Calculated properties

1. low-density amorphous structure of InGaZnO4 at 5.24 grams per cubic centimetre, O atom (neighbours Ga at 1.85 Å (which has 3 O), Ga at 1.91 Å (4 O), In at 2.40 Å (5 O); 2.74 Å from the defect) at an O vacancy holding one H (charge 0; as H on metal; the missing O was bonded to 2 Ga and 1 Zn; nearest metals Ga at 1.7 Å, Ga at 1.8 Å, Zn at 3.1 Å, Zn at 3.4 Å and In at 3.8 Å): DFT-r2SCAN (remark: a learned potential made the glass; this form is never the stable one in HSE06) atomic s spin population ρ_s in the PAW sphere 0.006 electrons, atomic p spin population (PAW sphere) 0.066 electrons